Simulation summary

## dissociation of adsorbed CH3C(CH2)2NH2 into adsorbed CH3C(CH)(CH2)NH2 and H on Pt(111)
harmonic transition-state theory on RPBE//rev-vdW-DF2 results
log10 of the forward rate constant in s⁻¹ (200 °C): -0.7
log10 of the forward rate constant in s⁻¹ (300 °C): 1.7
log10 of the forward rate constant in s⁻¹ (400 °C): 3.4
log10 of the backward rate constant in s⁻¹ (300 °C, per site at unit coverages): 7.4

## reaction MoH* + H* → Mo* + H2* on Mo/Si-terminated tetragonal MoSi2(110)
harmonic transition-state theory on r2SCAN+rVV10//rev-vdW-DF2 results
remark: the same calculation in rev-vdW-DF2 missed its lab check on barriers
log10 of the forward rate constant in s⁻¹ (200 °C, per site at unit coverages): 9.0
log10 of the forward rate constant in s⁻¹ (300 °C, per site at unit coverages): 9.7
log10 of the forward rate constant in s⁻¹ (400 °C, per site at unit coverages): 10.2
log10 of the backward rate constant in s⁻¹ (300 °C, per site at unit coverages): 11.9

## dissociation of adsorbed SiF3I into adsorbed SiF3 and I on the Co/Si-terminated CoSi2(110) surface
harmonic transition-state theory on rev-vdW-DF2 results
remark: this method missed its lab check on barriers
log10 of the forward rate constant in s⁻¹ (200 °C): 9.2
log10 of the forward rate constant in s⁻¹ (300 °C): 9.8
log10 of the forward rate constant in s⁻¹ (400 °C): 10.2
log10 of the backward rate constant in s⁻¹ (300 °C, per site at unit coverages): -0.7
log10 of the reaction probability per collision from the gas (300 °C): -2.4

## elementary step Ir(acac)3* → Ir(CH3C(O)CC(CH3)O)(acac)2* + H* on Ir(211) with 5.5 CH3 nm⁻² preadsorbed, 1.82 nm² cell, acac: acetylacetonate
harmonic transition-state theory on RPBE//rev-vdW-DF2 results
remark: may be too fast, as any rise to the separated fragments isn't counted; the reactant is unbound in this method, so this means little
log10 of the forward rate constant in s⁻¹ (200 °C): 5.3
log10 of the forward rate constant in s⁻¹ (300 °C): 6.7
log10 of the forward rate constant in s⁻¹ (400 °C): 7.7

## Al(CH3CH(CH2)CH3)F2_ads → AlF2_ads + CH3CH(CH2)CH3_ads on Al-terminated D023-ZrAl3(110)
harmonic transition-state theory on RPBE//rev-vdW-DF2 results
log10 of the forward rate constant in s⁻¹ (200 °C): 6.8
log10 of the forward rate constant in s⁻¹ (300 °C): 7.9
log10 of the forward rate constant in s⁻¹ (400 °C): 8.7
log10 of the backward rate constant in s⁻¹ (300 °C, per site at unit coverages): 10.2
log10 of the reaction probability per collision from the gas (300 °C): -0.1

## reaction Hf(NH2)CpCl* + H* → Hf(NH2)(Cp)* + HCl* on Hf/N-terminated HfN(100)
harmonic transition-state theory on rev-vdW-DF2 results
remark: this method missed its lab check on barriers; freeing the products takes more than this barrier; probably too high; only an estimate, as no saddle converged; a reactant or product has no intact minimum
log10 of the forward rate constant in s⁻¹ (200 °C, per site at unit coverages): -15.3
log10 of the forward rate constant in s⁻¹ (300 °C, per site at unit coverages): -10.1
log10 of the forward rate constant in s⁻¹ (400 °C, per site at unit coverages): -6.5

## the reaction BH2OC(CH3)(CHC(CH3)(O))* → acac* + BH2* on Mo(321), acac: acetylacetonate
harmonic transition-state theory on RPBE//rev-vdW-DF2 results
remark: a lower, chelated state may have been missed
log10 of the forward rate constant in s⁻¹ (200 °C): 7.7
log10 of the forward rate constant in s⁻¹ (300 °C): 8.7
log10 of the forward rate constant in s⁻¹ (400 °C): 9.3

## the reaction Rh(MeCp)(chd)* → Rh(chd)* + (MeCp)* on Rh(100), chd: 1,3-cyclohexadiene
harmonic transition-state theory on optB88-vdW//rev-vdW-DF2 results
remark: the same calculation in rev-vdW-DF2 missed its lab check on barriers; an adsorbed state has a lower form, perhaps behind a barrier; the path may rise further; only an estimate, as no saddle converged
log10 of the forward rate constant in s⁻¹ (200 °C): 10.2
log10 of the forward rate constant in s⁻¹ (300 °C): 10.5
log10 of the forward rate constant in s⁻¹ (400 °C): 10.8

## CF2CCHC(CF2)OH* dissociating to CF2CCHC(CF2)O* + H* on Al/Cu-terminated θ-CuAl2(101)
harmonic transition-state theory on r2SCAN+rVV10//rev-vdW-DF2 results
remark: the same calculation in rev-vdW-DF2 missed its lab check on barriers
log10 of the forward rate constant in s⁻¹ (200 °C): 8.6
log10 of the forward rate constant in s⁻¹ (300 °C): 9.4
log10 of the forward rate constant in s⁻¹ (400 °C): 9.9
log10 of the backward rate constant in s⁻¹ (300 °C, per site at unit coverages): 0.2
log10 of the reaction probability per collision from the gas (300 °C): 0.0

## the reaction Al(C2H5)3I* + Cu* → Al(C2H5)2I* + Cu(C2H5)* on Al/Cu-terminated η2-CuAl(001) (axes b < c < a)
harmonic transition-state theory on r2SCAN+rVV10//rev-vdW-DF2 results
remark: the same calculation in rev-vdW-DF2 missed its lab check on barriers; the path's real top is probably higher; only an estimate, as no saddle converged
log10 of the forward rate constant in s⁻¹ (200 °C, per site at unit coverages): 5.6
log10 of the forward rate constant in s⁻¹ (300 °C, per site at unit coverages): 6.9
log10 of the forward rate constant in s⁻¹ (400 °C, per site at unit coverages): 7.7
log10 of the backward rate constant in s⁻¹ (300 °C, per site at unit coverages): -2.5

## the reaction Ti(CH3)Cl3* → Ti(CH3)Cl2* + Cl* on Al-terminated Al3Ti(110) precovered with 3.6 CH3CH(CH2)CH3 per nm², 1.4 nm² cell
harmonic transition-state theory on RPBE//rev-vdW-DF2 results
remark: the barrier may be too high, as the path starts above the reactants' lowest state; DFT didn't follow the whole path; may be too fast, as any rise to the separated fragments isn't counted; the reactant is unbound in this method, so this means little
log10 of the forward rate constant in s⁻¹ (200 °C): -12.1
log10 of the forward rate constant in s⁻¹ (300 °C): -8.0
log10 of the forward rate constant in s⁻¹ (400 °C): -5.1

## reaction Ru(CH3)Cp(CO)2* → Ru(CH3)(CO)2* + (Cp)* on Ru(0001) precovered with 10.1 H per nm², 1.59 nm² cell
harmonic transition-state theory on rev-vdW-DF2 results
remark: this method missed its lab check on clean surfaces' barriers; the search may have missed a lower arrangement of the layer; DFT didn't follow the whole path; may be too fast, as any rise to the separated fragments isn't counted
log10 of the forward rate constant in s⁻¹ (200 °C): 7.1
log10 of the forward rate constant in s⁻¹ (300 °C): 8.4
log10 of the forward rate constant in s⁻¹ (400 °C): 9.3
log10 of the reaction probability per collision from the gas (300 °C, if the layer doesn't block it): 0.0

## Ta(CH3)3Cl2* → Ta(CH3)3Cl* + Cl* on Al-terminated Al3Ta(110) with 17.2 Al/nm² preadsorbed, 1.4 nm² cell
harmonic transition-state theory on RPBE//rev-vdW-DF2 results
remark: may be too fast, as any rise to the separated fragments isn't counted; the reactant is unbound in this method, so this means little
log10 of the forward rate constant in s⁻¹ (200 °C): 5.3
log10 of the forward rate constant in s⁻¹ (300 °C): 6.6
log10 of the forward rate constant in s⁻¹ (400 °C): 7.4

## the reaction CH3CHCH2* → CH2CHCH2* + H* on Si-terminated PtSi(011) (axes b < a < c) precovered with 15.8 Si per nm², 1.58 nm² cell
harmonic transition-state theory on r2SCAN+rVV10//rev-vdW-DF2 results
remark: the same calculation in rev-vdW-DF2 missed its lab check on clean surfaces' barriers; the surface itself rearranges; the barrier may be too high, as the path starts above the reactants' lowest state; the search may have missed a lower arrangement of the layer
log10 of the forward rate constant in s⁻¹ (200 °C): -7.4
log10 of the forward rate constant in s⁻¹ (300 °C): -3.7
log10 of the forward rate constant in s⁻¹ (400 °C): -1.1

## elementary reaction SiH2I2* → SiHI2* + H* on the Si-terminated (111) surface of C54-phase TiSi2 at a preadsorbed I coverage of 5.9 nm⁻², 1.36 nm² cell
harmonic transition-state theory on optB88-vdW//rev-vdW-DF2 results
remark: the same calculation in rev-vdW-DF2 missed its lab check on clean surfaces' barriers; the layer has a lower arrangement that the search missed; the surface itself rearranges; only an estimate, as no saddle converged
log10 of the forward rate constant in s⁻¹ (200 °C): -2.4
log10 of the forward rate constant in s⁻¹ (300 °C): 0.1
log10 of the forward rate constant in s⁻¹ (400 °C): 1.9
log10 of the reaction probability per collision from the gas (300 °C, if the layer doesn't block it): -11.3

## H loss from Ta(CH3)3Cl2* to give Ta(CH2)(CH3)2Cl2* and H* on the Si-terminated (10-12) facet of TaSi2 already carrying 17.7 Ta adatoms per nm², 1.53 nm² cell
harmonic transition-state theory on optB88-vdW//rev-vdW-DF2 results
remark: the same calculation in rev-vdW-DF2 missed its lab check on clean surfaces' barriers; the surface itself rearranges; it may split as it lands; the layer has a lower arrangement that the search missed; may be too fast, as any rise to the separated fragments isn't counted
log10 of the forward rate constant in s⁻¹ (200 °C): 10.0
log10 of the forward rate constant in s⁻¹ (300 °C): 10.8
log10 of the forward rate constant in s⁻¹ (400 °C): 11.4

## the reaction CH2CH(CH2)NH2* → CH2CH(CH2)NH* + H* on Al-terminated NiAl(100)
harmonic transition-state theory on RPBE//rev-vdW-DF2 results
log10 of the forward rate constant in s⁻¹ (200 °C): 1.1
log10 of the forward rate constant in s⁻¹ (300 °C): 3.2
log10 of the forward rate constant in s⁻¹ (400 °C): 4.7
log10 of the backward rate constant in s⁻¹ (300 °C, per site at unit coverages): -4.6

## reaction AlH3(N(CH3)3)* → AlH2(N(CH3)3)* + H* on Al/Co-terminated CoAl(110) precovered with 3.3 CH2CHCH2 per nm², 0.91 nm² cell
harmonic transition-state theory on optB88-vdW//rev-vdW-DF2 results
remark: the same calculation in rev-vdW-DF2 missed its lab check on clean surfaces' barriers; may be too fast, as any rise to the separated fragments isn't counted
log10 of the forward rate constant in s⁻¹ (200 °C): 10.4
log10 of the forward rate constant in s⁻¹ (300 °C): 10.9
log10 of the forward rate constant in s⁻¹ (400 °C): 11.3
log10 of the reaction probability per collision from the gas (300 °C, if the layer doesn't block it): 0.0

## the reaction SiCl4* → SiCl3* + Cl* on Si-terminated tetragonal WSi2(112) precovered with 6.4 Br per nm², 1.24 nm² cell
harmonic transition-state theory on RPBE//rev-vdW-DF2 results
remark: the surface itself rearranges; the layer rearranges into a lower form than its reference; the layer has a lower arrangement that the search missed; counts from the reactant's rearranged layer; the top may be too high, as its layer is in a higher form than the reactant's; may be too fast, as any rise to the separated fragments isn't counted; the reactant is unbound in this method, so this means little
log10 of the forward rate constant in s⁻¹ (200 °C): -24.6
log10 of the forward rate constant in s⁻¹ (300 °C): -18.3
log10 of the forward rate constant in s⁻¹ (400 °C): -13.8

## AlCl3* → AlCl2* + Cl* step on Al-terminated RuAl(100) at a CO precoverage of 11.2 nm⁻², 1.07 nm² cell
harmonic transition-state theory on r2SCAN+rVV10//rev-vdW-DF2 results
remark: the same calculation in rev-vdW-DF2 missed its lab check on clean surfaces' barriers; it may split as it lands; the saddle has no imaginary mode on a rigid slab; the layer rearranges into a higher form than its reference, and a lower one may exist; may be too fast, as any rise to the separated fragments isn't counted
log10 of the forward rate constant in s⁻¹ (200 °C): -2.1
log10 of the forward rate constant in s⁻¹ (300 °C): 0.0
log10 of the forward rate constant in s⁻¹ (400 °C): 1.5

## the reaction Ti(CH3)2Cp2* → Ti(CH3)2(Cp)* + (Cp)* on N/Ti-terminated TiN(100)
harmonic transition-state theory on optB88-vdW//rev-vdW-DF2 results
remark: the same calculation in rev-vdW-DF2 missed its lab check on barriers; DFT didn't follow the whole path
log10 of the forward rate constant in s⁻¹ (200 °C): 0.9
log10 of the forward rate constant in s⁻¹ (300 °C): 3.0
log10 of the forward rate constant in s⁻¹ (400 °C): 4.5
log10 of the backward rate constant in s⁻¹ (300 °C, per site at unit coverages): -7.5
log10 of the reaction probability per collision from the gas (300 °C): -5.4

## dissociation of adsorbed CoH(PF3)4 into adsorbed Co(PF3)4 and H on N(CH3)2-precovered Co/Si-terminated CoSi(100) (2.6 N(CH3)2/nm²), 1.56 nm² cell
harmonic transition-state theory on optB88-vdW//rev-vdW-DF2 results
remark: the same calculation in rev-vdW-DF2 missed its lab check on clean surfaces' barriers; it may split as it lands; may be too fast, as any rise to the separated fragments isn't counted
log10 of the forward rate constant in s⁻¹ (200 °C): 10.9
log10 of the forward rate constant in s⁻¹ (300 °C): 11.3
log10 of the forward rate constant in s⁻¹ (400 °C): 11.6

## reaction H2* → 2 H* on Si-terminated NiSi2(111) precovered with 7.8 H per nm², 1.15 nm² cell
harmonic transition-state theory on rev-vdW-DF2 results
remark: this method missed its lab check on clean surfaces' barriers; DFT didn't follow the whole path
log10 of the forward rate constant in s⁻¹ (200 °C): -1.0
log10 of the forward rate constant in s⁻¹ (300 °C): 0.8
log10 of the forward rate constant in s⁻¹ (400 °C): 2.1
log10 of the backward rate constant in s⁻¹ (300 °C, per site at unit coverages): 6.1
log10 of the reaction probability per collision from the gas (300 °C, if the layer doesn't block it): -10.7

## the reaction SiH2Cl2* → SiHCl2* + H* on Si-terminated MnP-type RhSi(011) (axes b < a < c) precovered with 4.4 PF3 per nm², 1.58 nm² cell
harmonic transition-state theory on optB88-vdW//rev-vdW-DF2 results
remark: the same calculation in rev-vdW-DF2 missed its lab check on clean surfaces' barriers
log10 of the forward rate constant in s⁻¹ (200 °C): 5.6
log10 of the forward rate constant in s⁻¹ (300 °C): 6.5
log10 of the forward rate constant in s⁻¹ (400 °C): 7.2
log10 of the backward rate constant in s⁻¹ (300 °C, per site at unit coverages): 8.8
log10 of the reaction probability per collision from the gas (300 °C, if the layer doesn't block it): -5.6

## the reaction Al(iPr-amd)I* → AlI* + iPr-amd* on Al-terminated Ni2Al3(10-11), iPr-amd: N,N'-diisopropylacetamidinate
harmonic transition-state theory on optB88-vdW//rev-vdW-DF2 results
remark: the same calculation in rev-vdW-DF2 missed its lab check on barriers
log10 of the forward rate constant in s⁻¹ (200 °C): -3.6
log10 of the forward rate constant in s⁻¹ (300 °C): -0.6
log10 of the forward rate constant in s⁻¹ (400 °C): 1.5
log10 of the backward rate constant in s⁻¹ (300 °C, per site at unit coverages): -3.1

## the reaction SiC(CH3)(NCH3)2* → Me-amd* + Si* on Ni/Si-terminated NiSi(010) (axes b < a < c), Me-amd: N,N'-dimethylacetamidinate
harmonic transition-state theory on r2SCAN+rVV10//rev-vdW-DF2 results
remark: the same calculation in rev-vdW-DF2 missed its lab check on barriers; the surface itself rearranges; a pose that displaces a surface atom is lower
log10 of the forward rate constant in s⁻¹ (200 °C): 9.1
log10 of the forward rate constant in s⁻¹ (300 °C): 9.8
log10 of the forward rate constant in s⁻¹ (400 °C): 10.3

## dissociation of SiHBr2* into SiBr2* and H* on the Si-terminated HfSi(210) surface (lattice parameters b < c < a)
harmonic transition-state theory on r2SCAN+rVV10//rev-vdW-DF2 results
remark: the same calculation in rev-vdW-DF2 missed its lab check on barriers
log10 of the forward rate constant in s⁻¹ (200 °C): 4.7
log10 of the forward rate constant in s⁻¹ (300 °C): 6.2
log10 of the forward rate constant in s⁻¹ (400 °C): 7.3
log10 of the backward rate constant in s⁻¹ (300 °C, per site at unit coverages): 7.7